Simulation summary

* vacancy-ordered double perovskite cesium zirconium chloride: r2SCAN+rVV10 isochoric specific heat at 298 K 0.374 J/(g K)
* magnesium tetrachloroaluminate (MgAl₂Cl₈) (C2/c, monoclinic): r2SCAN+rVV10 isochoric specific heat at 298 K 0.672 J/(g K)
* CsHg₂Br₅ (P2₁/m, monoclinic): r2SCAN+rVV10 isochoric specific heat at 298 K 0.210 J/(g K)
* Ba₂MgP₂ (Ibam, orthorhombic): r2SCAN+rVV10 isochoric specific heat at 298 K 0.324 J/(g K)
* Mn₂VF₆ (P4₂/mnm, tetragonal): r2SCAN+U isochoric specific heat at 298 K 0.707 J/(g K)
* SrHo₂S₄ (Pnma, orthorhombic): r²SCAN isochoric specific heat at 298 K 0.298 J/(g K)
* LiBa4Sb3O12 (Im-3m): r²SCAN isochoric specific heat at 298 K 0.366 J/(g K)
* Cu₂InAlSe₄ (I4̄, tetragonal): r²SCAN isochoric specific heat at 298 K 0.320 J/(g K)
* Ag₂CuAsO₄ (P1, triclinic): r²SCAN isochoric specific heat at 298 K 0.390 J/(g K)
* Bi3In5S12 (C2/m): r²SCAN isochoric specific heat at 298 K 0.293 J/(g K)
* Ba₄PdP₂ (I4̄2d, tetragonal): r2SCAN+rVV10 isochoric specific heat at 298 K 0.237 J/(g K)
* PbTiO3 (R-3): r2SCAN+rVV10 isochoric specific heat at 298 K 0.325 J/(g K)
* Mg₂Sn₂As₃P (C2, monoclinic): r2SCAN+rVV10 isochoric specific heat at 298 K 0.339 J/(g K)
* Sr₅MnS₆ (C2/m, monoclinic): r2SCAN+rVV10 isochoric specific heat at 298 K 0.412 J/(g K)
* Ca₂TeO₅ (C2/c, monoclinic): r²SCAN isochoric specific heat at 298 K 0.530 J/(g K)
* gamma-indium(III) selenide: r2SCAN+rVV10 isochoric specific heat at 298 K 0.256 J/(g K)
* NaCd₂Zn₂P₃ (R3̄m, rhombohedral): r²SCAN isochoric specific heat at 298 K 0.394 J/(g K)
* aluminum thiophosphate (AlPS₄) (I222, orthorhombic): r2SCAN+rVV10 isochoric specific heat at 298 K 0.659 J/(g K)
* ditellurium pentoxide (Te₂O₅) (P2₁, monoclinic): r²SCAN isochoric specific heat at 298 K 0.385 J/(g K)
* BaAuO₂ (C2/m, monoclinic): r²SCAN isochoric specific heat at 298 K 0.234 J/(g K)
* Cs₆OCl₄ (R3̄c, rhombohedral): r2SCAN+rVV10 isochoric specific heat at 298 K 0.281 J/(g K)
* Sr₂Mn₂O₅ (Pbam, orthorhombic): r2SCAN+U isochoric specific heat at 298 K 0.499 J/(g K)
* Cu2MgSe2 (R-3m): r²SCAN isochoric specific heat at 298 K 0.385 J/(g K)
* gamma-magnesium orthogermanate: r²SCAN isochoric specific heat at 298 K 0.664 J/(g K)